DFT results

DFT-LDA gives Hf2N5Ti2Zr (space group Imm2) (remark: doubtful: it includes the strain energy of another functional's geometry) a formation energy per atom of -2.34 eV atom⁻¹.
PBE+D3(BJ) predicts that MgTe8Zn7 (space group Pm) (remark: doubtful: it includes the strain energy of another functional's geometry) has a formation energy per atom of -0.43 eV atom⁻¹.
Experimentally, CSi (phase not stated) has a formation enthalpy of -65.3 kJ/mol (298 K). DFT (PBEsol) gives 57R-CSi a formation energy per atom of -0.27 eV atom⁻¹.
As measured, In2Te3 (β, F-43m) has a formation enthalpy of -199 kJ/mol, or -0.412 eV/atom. DFT-LDA gives Bi2Te3-type In2Te3 (space group R-3m) a formation energy per atom of -0.29 eV atom⁻¹.
DFT (r2SCAN) gives Ba2SnRuO6 (space group Fm-3m) a formation energy per atom of -2.24 eV atom⁻¹.
rev-vdW-DF2 gives NbS2TaTe2 (space group P3m1) a formation energy per atom of -0.77 eV atom⁻¹.
vdW-DF-C09 gives AlLa2LuO6 (space group Pm) (remark: doubtful: it includes the strain energy of another functional's geometry) a formation energy per atom of -3.49 eV atom⁻¹.
DFT (PBE) gives N4SiTi2 (space group Cc) (remark: doubtful: it relaxed to a cell whose proportions differ from the given one's by over 8%) a formation energy per atom of -1.16 eV atom⁻¹.